Calculated properties

crystal  space group  case  theory  remark  result
CaK2Br4  I4/mmm, tetragonal  same cell size and shape as Rb2CaBr4  rMS-RPBEl  -  conduction-band effective mass 0.45 m₀
InNi8Ca3  R3m, rhombohedral  -  PET-OMat-S (machine-learned potential)  -  enthalpy of formation -0.19 eV atom⁻¹
La3RuSn  Pm-3m  -  DFT (PBEsol)  without LO-TO splitting  highest phonon wavenumber at q = 0 (without LO–TO splitting) 132 1/cm
CH3SiNO  Pnma, orthorhombic  -  HSE06+D3(BJ)  -  conduction-band effective mass 1.06 m₀